Simulation summary

| crystal | space group | case | method | remark | result |
|---|---|---|---|---|---|
| corundum-type Mg4Ta2O9 | - | tantalum antisite on the magnesium site, crystallographic site 4d, x/a = 1/3, y/b = 2/3, z/c = 0.31 | r²SCAN with HSE06 band edges | - | E_ZPL (hole capture, initial charge +2) 4.10 eV; relaxation energy for hole capture in charge state +2 1.24 eV; mean phonon energy of the q → q + 1 hole-capture transition with q = +2 68 meV; S (Huang–Rhys, lower bound) for h⁺ capture at q = +2 18.1; classical nonradiative hole-trapping barrier (defect charge +2 before capture) 1.65 eV; luminescence band maximum for radiative capture of a hole by the defect with charge +2 2.86 eV |
| monoclinic CdZn2S3 | Cc, monoclinic | chromium incorporated on the zinc sublattice, crystallographic site 4a located at 0.0, 0.25, 0.5 | r²SCAN with HSE06 band edges | - | E_ZPL (electron capture, initial charge +1) 1.66 eV; lattice relaxation energy for electron capture by the +1 charge state 0.41 eV; ⟨ħω⟩ (e⁻ capture, initial q = +1) 32 meV; lower bound on the Huang–Rhys factor S for electron capture in charge state +1 12.8; classical barrier for electron capture by multiphonon emission at a center of charge +1 0.94 eV; E_em (radiative e⁻ capture, initial charge +1) 1.25 eV |
| ScIn(BO3)2 | R-3 | O vacancy | r²SCAN with HSE06 band edges | - | E_ZPL (hole capture, initial charge +1) 3.19 eV; relaxation energy for hole capture in charge state +1 2.00 eV; mean phonon energy of the q → q + 1 hole-capture transition with q = +1 72 meV; S (Huang–Rhys, lower bound) for h⁺ capture at q = +1 27.8; classical nonradiative hole-trapping barrier (defect charge +1 before capture) 0.18 eV; luminescence band maximum for radiative capture of a hole by the defect with charge +1 1.19 eV |
| monoclinic In(NO3)3 | Cc, monoclinic | oxygen-site vacancy, crystallographic site 4a located at 0.52, 0.47, 0.71 | r²SCAN with HSE06 band edges | further charges may be stable | E_ZPL (electron capture, initial charge +1) 4.29 eV; lattice relaxation energy for electron capture by the +1 charge state 2.01 eV; ⟨ħω⟩ (e⁻ capture, initial q = +1) 99 meV; classical barrier for electron capture by multiphonon emission at a center of charge +1 0.65 eV; E_em (radiative e⁻ capture, initial charge +1) 2.28 eV; luminescence band width at room temperature for capture of an electron by the defect with charge +1 1.08 eV |